First-principles data

corundum (Al2O3), complex formed by a Ga dopant on an Al site and a C dopant on an O site, charge -2, atom: Al with 3 O at 1.77 to 1.84 Å and 1 C at 1.99 Å, part of the defect by r²SCAN ΔSCF (remark: such values missed their lab check, which had only other elements) => core-level Al 2p binding-energy shift (relative to the perfect crystal) -1.47 eV, initial-state part of the Al 2p shift (relative to the perfect crystal) -1.24 eV, final-state (screening) part of the Al 2p shift (relative to the perfect crystal) -0.23 eV
amorphous InGaZnO4 of low density (4.75 g/cm³), In atom (bonded to 5 O; 2.77 Å from the defect) at interstitial H (charge -1; as a hydroxyl; nearest metals Zn at 2.6 Å, In at 2.8 Å, In at 2.8 Å, Zn at 2.9 Å and Zn at 3.1 Å) by r²SCAN (remark: such values missed their lab check, which had only other elements; a learned potential made the glass; it may ionize in a larger cell; metals trap two of the electrons, and in HSE06 such forms are almost never as stable as charge +1) => quadrupole coupling C_Q of ¹¹⁵In 192 MHz, field-gradient asymmetry η 0.47